| Compound | Symmetry | Case | Theory | Remark | Result |
|---|---|---|---|---|---|
| Hg$_2$K | Imma | r2SCAN-optimized geometry with lattice parameters a < b < c | r2SCAN + SOC + Boltzmann transport with a constant mean free path | the same calculation in r2SCAN missed its lab check | weak-field ordinary Hall coefficient at 295 K with the magnetic field along the a axis -2.10 ×10⁻¹⁰ m³/C; ordinary Hall coefficient for B ∥ b and ω$_{cτ}$ ≪ 1 at 295 K (R$_H$ < 0 for electrons) -3.89 ×10⁻¹⁰ m³/C; 295 K low-field ordinary Hall coefficient (B along c, electrons negative, holes positive) -2.21 ×10⁻¹⁰ m³/C; 295 K ordinary Hall coeff. (low field, avg. over directions, − for electrons, + for holes) -2.73 ×10⁻¹⁰ m³/C |
| YGa2 | P6/mmm | r2SCAN structure | r2SCAN + SOC + Boltzmann transport with a constant mean free path | the same calculation in r2SCAN missed its lab check; the lattice has imaginary phonons at 295 K in one or more functionals | weak-field ordinary Hall coefficient at 295 K with the magnetic field along the a axis 0.404 ×10⁻¹⁰ m³/C; 295 K low-field ordinary Hall coefficient (B along c, electrons negative, holes positive) 1.33 ×10⁻¹⁰ m³/C; 295 K ordinary Hall coeff. (low field, avg. over directions, − for electrons, + for holes) 0.714 ×10⁻¹⁰ m³/C |
| ZnCaGe | P6$_3$/mmc | crystal structure from r2SCAN | LAK + Boltzmann transport with a constant relaxation time | the same calculation in r2SCAN missed its lab check on Hall coefficients for a constant mean free path; its Fermi surface is small, so slight doping could change this greatly; the mean Hall coefficient's sign depends on the scattering that is assumed | weak-field ordinary Hall coefficient at 295 K with the magnetic field along the a axis 104 ×10⁻¹⁰ m³/C; 295 K low-field ordinary Hall coefficient (B along c, electrons negative, holes positive) 477 ×10⁻¹⁰ m³/C; 295 K ordinary Hall coeff. (low field, avg. over directions, − for electrons, + for holes) 228 ×10⁻¹⁰ m³/C |
| Ni2Ge | P63/mmc | r2SCAN structure | r2SCAN + SOC + Boltzmann transport with a constant mean free path | the same calculation in r2SCAN missed its lab check; the lattice has imaginary phonons at 295 K in one or more functionals | weak-field ordinary Hall coefficient at 295 K with the magnetic field along the a axis 0.621 ×10⁻¹⁰ m³/C; 295 K low-field ordinary Hall coefficient (B along c, electrons negative, holes positive) 0.881 ×10⁻¹⁰ m³/C; 295 K ordinary Hall coeff. (low field, avg. over directions, − for electrons, + for holes) 0.707 ×10⁻¹⁰ m³/C |